Simulation summary

We ran PBE+U on Ca2Ni9O13 in C2/m and found that its length of lattice vector a is 9.858 angstrom, its unit-cell edge length b is 3.023 angstrom, its unit cell dimension c is 16.50 angstrom and its β (conventional cell) is 99.30 degrees.
We ran PBEsol on CGe3Si3Sn in Cm and found that its length of lattice vector a is 12.56 angstrom, its unit-cell edge length b is 3.835 angstrom, its unit cell dimension c is 6.634 angstrom, its density ρ is 4.564 g/cm^3, its average nearest-neighbor distance is 2.186 angstrom and its β (conventional cell) is 99.71 degrees.
When AlAs2Ga3P2 in R3m is calculated with PBE, the length of lattice vector a is 3.976 angstrom, the unit cell dimension c is 38.98 angstrom, the density ρ is 4.180 g/cm^3 and the average nearest-neighbor distance is 2.415 angstrom.
We ran PBEsol on Ge2NiPd in P21/m (+2% equibiaxial strain in (001)) and found that its length of lattice vector a is 5.671 angstrom, its unit-cell edge length b is 3.556 angstrom, its unit cell dimension c is 5.844 angstrom, its density ρ is 8.748 g/cm^3, its average nearest-neighbor distance is 2.400 angstrom and its shortest Ni–neighbor distance in the first coordination shell is 2.335 angstrom.